Simulation summary

Compound, System, Theory, Remark, Harmonic wavenumber of the lowest mode in the band [1/cm], Harmonic vibrational frequency of the band's highest mode [1/cm], ν̃_harm (E ⊥ surface) [1/cm], Harmonic wavenumber for an electric field parallel to the surface [1/cm]
OH-terminated α-cristobalite SiO₂(101) with 4.9 single Si-OH groups per nm², "band of the bend of OH bonded to Hf and Si (mixed with the Si-O stretch of O bonded to Hf and Si; 2 modes per cell) at the reacting site after the step O-HfBr3* + NH3 → O-HfBr2(NH2)* + HBr (earlier: HfBr4 binds at O-H and loses Br as HBr), simulation cell of 1.6 nm²", r²SCAN+rVV10, such values missed their lab check in r2SCAN+rVV10; the product may have lower forms, 1027, 1052, 1051, 1029